First-principles data

Calculations on the midpoint geometry between the AbA-BcB and AbA-CaC stacking orders of R-type bilayer WS₂ (sites labeled bottom to top, uppercase for anions, carriers induced equally by top and bottom gates, Fermi-Dirac occupations at 300 K, frozen geometry) with rev-vdW-DF2 (remark: not checked against measurements) yield an electronic free energy minus that of the AbA BcB-stacked structure, both doped with 3×10¹³ electrons per square centimeter of 15.20 meV per unit cell. With rev-vdW-DF2, we obtain for an adlayer of Cp on Al/Rh-terminated RhAl(110) (1.01 nm² cell) a φ (coverage 4.0 nm⁻²) of 4.19 eV and a Bader net charge per adsorbed species (mean) at 4.0/nm² of -0.47 e. With harmonic transition-state theory on rev-vdW-DF2, we obtain for the decomposition of surface-bound Al(CH₃)₃I to surface-bound Al(CH₃)₂I and CH₃ on aluminum-terminated Al₃Ti(110) (remark: this method missed its lab check on barriers; an adsorbate has partly split; only an estimate, as no saddle converged) a lg(k_rev/s⁻¹) at 300 °C, site-normalised, unit coverages of 6.1. Calculations on an ordered monolayer of the phosphonic acid C10H6F17O3P (R-PO(OH)2 → RPO3* + H2, R = 1H,1H,2H,2H-perfluorodecyl) on (100) face of bare copper with r2SCAN+rVV10 on rev-vdW-DF2 geometries (remark: this kind of calculation missed its lab check) yield a molecular areal density of lowest energy per molecule (candidates 2.25, 2.63 and 3.16) of 3.16 molecules/nm². With transition-state theory on rev-vdW-DF2//r2SCAN+rVV10, we obtain for MoCl5 adsorbed on a full inhibitor layer of bis(dimethylamino)dimethylsilane (bound by SiMe2(NMe2)2 → SiC6H17N2* + ½ H2; 2.0 per nm²) on bare Mo(110) (1.54 nm² cell, gas at 10 Pa) (remark: not checked against measurements; the adsorbed precursor is ionized, so this holds only at about one per cell; with estimated vibrations) a log10 of the equilibrium fractional coverage by the intact molecule at 400 °C, ignoring reactions of 0.0. With DD-r2SCAN, we obtain for the Zn–Sn complex (ZnGa–SnIn) in InGaZnO₄ (IGZO) in P2/m (cation-ordered structure, lowest-energy configuration for each charge state) (remark: not checked against measurements) a (0/+) charge transition level above the VBM of 0.97 eV, a ∂(ε(+1/0) − E_VBM)/∂P of -17 meV/GPa and a d[E_C − ε(+1/0)]/dP of 40 meV/GPa. Calculations on a single O atom inserted into amorphous WSi₂ (averaged over cells, tunneling neglected) with RPBE + harmonic transition-state theory on rescaled r2SCAN geometries and vibrations (remark: not checked against measurements; the glass itself settled at a site, which makes this unsure; for H in metallic glasses such barriers are mostly above the measured ones; a learned potential made the glass; may be off by several orders of magnitude) yield a log10 diffusivity (m²/s, 25 °C) of -44.6, a log10 diffusivity (m²/s, 100 °C) of -37.0 and a log10 diffusivity (m²/s, 400 °C) of -23.5. With HSE06 (relaxed in HSE06), we obtain for a-In₂O₃ with interstitial O (at a site where it rests at charge 0 as a peroxide ion, with O bonded to In at 2.13 Å, and O bonded to In at 2.11 Å, In at 2.17 Å, Fermi level at the conduction band minimum, against ½O2) (remark: a learned potential made the glass; not checked against measurements, and a related check on crystals missed; one site in one model; includes a lasting rearrangement of the glass) a ΔE_f (charge -1) of 0.69 eV. With PBE0-D3(BJ)//ωB97X-D3(BJ), we obtain for the gas-phase dissociative ionization e⁻ + WEtCl5 → WEtCl4⁺ + Cl + 2 e⁻ (remark: not checked against measurements) an E_th (thermochemical, 0 K) of 9.97 eV. Calculations on an O atom (neighbours Ga at 1.83 Å (which has 3 O), In at 2.07 Å (5 O), In at 2.28 Å (6 O); 3.05 Å from the defect) at an O vacancy (charge +1; the missing O was bonded to 1 In and 2 Ga; nearest metals Ga at 1.8 Å, Ga at 1.8 Å, In at 2.5 Å, Ga at 3.0 Å and Zn at 3.2 Å) in amorphous indium gallium zinc oxide with an atomic ratio of In:Ga:Zn = 1:3:2 with LAK on r2SCAN geometries (remark: not checked against measurements; a learned potential made the glass; this form is never the stable one in HSE06) yield a ¹⁷O Fermi contact term of -33.8 MHz, a smallest-magnitude ¹⁷O A-tensor principal component of -19.0 MHz, a principal value of A(¹⁷O) with the second-largest magnitude of -20.0 MHz and a largest-magnitude principal value of the ¹⁷O hyperfine tensor of -62.3 MHz. With r2SCAN+rVV10, we obtain for the reaction Ru(dmbd)(CO)3 → C9H9O3Ru* + H* (by C-H scission; Ru(dmbd)(CO)3 = tricarbonyl(2,3-dimethylbutadiene)ruthenium) at a full inhibitor layer of trimethoxy(propyl)silane (bound by Si(nPr)(OMe)3 → SiC6H15O3* + ½ H2; 1.9 per nm²) on bare ruthenium(0001) (1.57 nm² supercell) (remark: an unconfirmed saddle; the inhibitors move aside, over an unknown barrier) a transition-state Bader charge of the reacting Ru atom of 0.07 e, a transition-state Bader charge of the reacting C atom of -0.15 e and a transition-state Bader charge of the reacting H atom of -0.05 e. Calculations on Bi6 cluster on H-terminated Si(111) (one H per top Si atom) (lowest-energy isomer identified, without surface reaction) with r2SCAN+rVV10 (remark: this method missed its lab check) yield an E_b = (E_slab + n E_atom − E_cluster/slab)/n of 2.04 eV, a splitting energy into 4-atom + 2-atom adsorbed clusters of 1.50 eV and a splitting energy into 3-atom + 3-atom adsorbed clusters of 2.62 eV. Calculations on an In atom (bonded to 7 O; to 6 O without the defect; 3.90 Å from the defect) at an O vacancy holding one H (charge -1; as H on metal; the missing O was bonded to 3 In; nearest metals In at 2.1 Å, In at 2.2 Å, In at 2.4 Å, Ga at 2.9 Å and In at 3.5 Å) in amorphous indium gallium zinc oxide with an atomic ratio of In:Ga:Zn = 10:1:1 with r2SCAN (remark: such values missed their lab check, which had only other elements; a learned potential made the glass; it may ionize in a larger cell; metals trap two of the electrons, and in HSE06 such forms are almost never as stable as charge +1; includes a lasting rearrangement of the glass) yield a ¹¹⁵In nuclear quadrupole coupling constant (C_Q) of 136 MHz and an electric-field-gradient (EFG) asymmetry η of 0.68. Calculations on monolayer MoS2 on a polar monolayer of α-In2Se3-type Al2Se3 (2×2 on √3×√3 cells, rotated by 30°, the polar layer strained to fit, the polar layer's dipole towards MoS2, which lies on its fourfold side) with optB86b-vdW (remark: not checked against measurements) yield a vacuum-aligned VBM (upper-side vacuum) of -4.623 eV and a conduction-band minimum (CBM) measured from the upper-surface vacuum level of -4.353 eV. Calculations on MoZn₇ in Fm3̄m (r2SCAN lattice parameters and atomic positions) with r2SCAN + Boltzmann transport with a constant mean free path (remark: not checked against measurements) yield an orbital MR (B ⊥ I, Bλ = 100 T nm, three-axis average) of 1.1 %, an orbital MR (B ⊥ I, Bλ = 1000 T nm, three-axis average) of 39 %, a three-axis-averaged longitudinal orbital magnetoresistance at Bλ = 100 T·nm of 0.33 % and a three-axis-averaged longitudinal orbital magnetoresistance at Bλ = 1000 T·nm of 7.3 %. With transition-state theory on rev-vdW-DF2//r2SCAN+rVV10, we obtain for the reaction [C4H9S]* + HfCl4 → Cl* + [C4H9S]HfCl3 at a full inhibitor layer of butanethiol (bound by BuSH → C4H9S* + ½ H2; 5.4 per nm²), less one molecule per cell, on bare platinum(111) (10 Pa gas pressure, 1.67 nm² cell) (remark: not checked against measurements; no saddle was found; the products lie above the transition state; with estimated vibrations) a log10 of the net rate per site in s⁻¹ at 150 °C, ignoring competing reactions of -4.6, a log10 of the net rate per site in s⁻¹ at 250 °C, ignoring competing reactions of -2.5 and a log10 of the net rate per site in s⁻¹ at 350 °C, ignoring competing reactions of -1.1. Calculations on a vacancy of C next to interstitial H in 4H-SiC in P63mc (4H polytype, charge 0, spin 1/2, on the quasi-cubic site of C, about Cs symmetry, nucleus: Si with 4 C at 1.88 to 1.91 Å, 6.25 Å from the atom with the most spin) with HSE06 (remark: the isotropic part lacks core polarization) yield an eigenvalue of A(²⁹Si) closest to zero of -14.8 MHz, an intermediate-magnitude principal value of the ²⁹Si hyperfine tensor of -14.9 MHz and a largest-magnitude principal component of A(²⁹Si) of -20.6 MHz. Calculations on an isolated pair of neutral V and La atoms (lowest electronic state found, relative to the separate atoms) with scalar-relativistic MP2 (remark: not checked against measurements; less sure, as one determinant describes the pair poorly; far from CCSD(T), as second order isn't enough) yield a potential energy of interaction with the atoms 1.8 Å apart of -1.172 eV. Calculations on a C atom (bonded to 3 H and N, and to Ru of the surface; one of 2 alike) of intact adsorbed Sn(NMe2)4 on clean (110) surface of RuAl (adsorption density 1.00 nm⁻²) with r2SCAN ΔSCF on r2SCAN+rVV10 geometries (remark: not checked against measurements; partly dissociated, with a bond stretched by over 18%; at best metastable, as a reacted form is lower) yield a vacuum-referenced C 1s binding-energy shift (using the adsorbate-free surface work function) relative to C bonded to 3 H and N in gaseous Sn(NMe2)4 of -1.01 eV, a C 1s initial-state CLS (vs. C bonded to 3 H and N in gas-phase TDMASn, adsorbate-free surface work function added) of 1.75 eV and a final-state (screening) part of the C 1s shift (relative to C bonded to 3 H and N in gaseous Sn(NMe2)4, after adding the adsorbate-free surface's work function) of -2.76 eV. Calculations on SO₂ on amorphous SiO₂ with 4.1 OH/nm² (non-dissociative adsorption, θ = 0.69 nm⁻²) with ωB97M-V//r2SCAN+rVV10 (remark: the same calculation in r2SCAN+rVV10 missed its lab check; one small patch, and a learned potential made the glass; the surface is metastable, as it has a lower form; at best metastable, as a reacted form is lower in r2SCAN+rVV10) yield a ΔE_ads (negative means binding) of -0.62 eV. Calculations on a phosphorus–gallium divacancy (VP–VGa) in GaP (gallium(III) phosphide) (charge +2, spin 1, about Cs symmetry, nucleus: Ga with 4 P at 2.35 to 2.37 Å, 4.43 Å from the atom with the most spin, mean of 2 alike) with PBEsol on HSE06 geometries (remark: the isotropic part lacks core polarization) yield a Fermi contact term for ⁶⁹Ga of -11.9 MHz and a Ga-69 dipolar hyperfine constant A_dip (A∥ = A_iso + 2A_dip) of 0.97 MHz. Calculations on B2 RhGa in Pm-3m (r2SCAN structure) with LAK yield a mean Fermi velocity v_F of 8.14 ×10⁵ m/s. Calculations on the elementary step TiBr₂* → TiBr* + Br* over the silicon-terminated (021) facet of C49-phase TiSi₂ (axis convention a < c < b) with optB88-vdW//rev-vdW-DF2 (remark: the same calculation in rev-vdW-DF2 missed its lab check) yield a barrier height from the adsorbed reactant to the transition state of 0.25 eV. Calculations on the reaction SiBrI* → SiBr* + I* on Si-terminated hexagonal MoSi2(10-11) with optB88-vdW//rev-vdW-DF2 (remark: not checked against measurements; the surface itself rearranges) yield an energy change of the surface reaction, each species adsorbed on its own of -0.48 eV.